With GGA-PBEsol, we obtain for As6Ga5In (P-4m2) a ΔEf of -0.28 eV atom⁻¹.